Calculated properties

N grain boundary diffusion along the Σ9 (114)[1-10] symmetric tilt boundary in fcc Rh by RPBE (remark: the same calculation in r2SCAN missed its lab check) -> diffusion activation energy along [1-10], including any defect formation 0.97 eV, diffusion activation energy along [22-1], including any defect formation 1.78 eV, activation energy difference relative to bulk diffusion, along the easiest direction -0.17 eV, minimum Q_gb plus segregation energy, relative to lattice diffusion -1.25 eV
O diffusion in fcc Ir along the Σ3 (112) symmetric tilt grain boundary with tilt axis [1-10] by RPBE (remark: the same calculation in r2SCAN missed its lab check) -> diffusion activation energy along [1-10], including any defect formation 1.01 eV, diffusion activation energy along [11-1], including any defect formation 1.66 eV, activation energy difference relative to bulk diffusion, along the easiest direction -1.62 eV, minimum Q_gb plus segregation energy, relative to lattice diffusion -2.19 eV
niobium diffusion in the Mo lattice by r²SCAN (remark: this method missed its lab check) -> activation energy for diffusion (including any defect formation energy) 4.44 eV